Within HSE06 on r2SCAN geometries, an In atom (neighbours O at 2.13, 2.14, 2.15, 2.16 and 2.25 Å; nearest metal In at 3.18 Å; 4.89 Å from the defect) at an O vacancy with one H 2.7 Å away (charge 0; as H on metal; the missing O was bonded to 1 In, 1 Ga and 1 Zn; the metals nearest to the vacant site are In at 2.0 Å, Zn at 2.1 Å, Zn at 2.3 Å, Zn at 3.1 Å and In at 3.2 Å) in amorphous InGaZnO4 (remark: a learned potential made the glass; the structure isn't a minimum in HSE06; it may ionize in a larger cell; this form is never the stable one in HSE06) is found to have a local s spin magnetization inside the PAW sphere of 0.009 electrons, an atomic p spin population (PAW sphere) of 0.003 electrons and a d contribution to the atomic spin moment inside the PAW sphere of 0.001 electrons.
Within HSE06 on r2SCAN geometries, a Ga atom (neighbours O at 1.88, 1.90 and 1.98 Å; H at 2.16 Å; nearest metal Ga at 2.64 Å; 1.57 Å from the defect) at an O vacancy with one H 2.2 Å away (charge 0; as H on metal; the missing O was bonded to 3 Ga; the metals nearest to the vacant site are Ga at 1.6 Å, Ga at 1.7 Å, Ga at 2.4 Å, Ga at 3.7 Å and Ga at 3.7 Å) in a-In–Ga–Zn–O with cation ratio In:Ga:Zn = 1:4:1 (remark: a learned potential made the glass; this form is never the stable one in HSE06) is found to have a local s spin magnetization inside the PAW sphere of 0.086 electrons, an atomic p spin population (PAW sphere) of 0.071 electrons and a d contribution to the atomic spin moment inside the PAW sphere of 0.009 electrons.
An In atom (neighbours O at 2.11, 2.17, 2.17, 2.18 and 2.21 Å; nearest metal Ga at 3.11 Å; 2.64 Å from the defect) at an O vacancy with one H 3.4 Å away (charge 0; as H on metal; the missing O was bonded to 3 In and 1 Zn; the metals nearest to the vacant site are Ga at 1.7 Å, In at 1.8 Å, In at 2.3 Å, Zn at 2.9 Å and In at 3.6 Å) in a-In–Ga–Zn–O with cation ratio In:Ga:Zn = 2:1:1 was studied in LAK on r2SCAN geometries (remark: a learned potential made the glass; this form is never the stable one in HSE06), where its local s spin magnetization inside the PAW sphere equals 0.004 electrons, its atomic p spin population (PAW sphere) equals 0.003 electrons and its d contribution to the atomic spin moment inside the PAW sphere equals 0.001 electrons.
A Zn atom (neighbours O at 1.86, 1.88 and 1.94 Å; nearest metal In at 2.97 Å; 4.1 Å from the defect) at an O vacancy holding one H (charge 0; as H on metal; the missing O was bonded to 1 In, 1 Ga and 1 Zn; nearest metals Ga at 2.0 Å, In at 2.1 Å, Zn at 2.5 Å, Zn at 3.3 Å and Zn at 3.7 Å) in a-In–Ga–Zn–O with cation ratio In:Ga:Zn = 5:1:6 was studied in HSE06 on r2SCAN geometries (remark: a learned potential made the glass; it may ionize in a larger cell; this form is never the stable one in HSE06), where its local s spin magnetization inside the PAW sphere equals 0.005 electrons, its atomic p spin population (PAW sphere) equals 0.016 electrons and its d contribution to the atomic spin moment inside the PAW sphere equals 0.014 electrons.